Calculations on interstitial oxygen near the interface between amorphous HfO2 and the underlying amorphous In2O3 (layer: amorphous In2O3, distance from interface 2: 5.0 Å, bonded atoms: 2 In + 1 O (charge +2), 3 In (charge -2)) with HSE06 hybrid DFT (remark: one site in one model; one charge is only metastable; the glass itself may hold the carrier; includes a wider rearrangement of the stack; the defect moves or rebonds away from this site; not converged with the cell's size; this method missed its lab check) yield a 0/-1 CTL referenced to the VBM of amorphous In2O3 of 2.61 eV, a thermodynamic transition level (0/-1), energy below the conduction band minimum of amorphous In2O3 of -0.57 eV, a 0/-1 CTL referenced to the VBM of amorphous HfO2 of 2.69 eV, a thermodynamic transition level (0/-1), energy below the conduction band minimum of amorphous HfO2 of 2.87 eV, a 0/-2 CTL referenced to the VBM of amorphous In2O3 of 2.08 eV and a thermodynamic transition level (0/-2), energy below the conduction band minimum of amorphous In2O3 of -0.04 eV.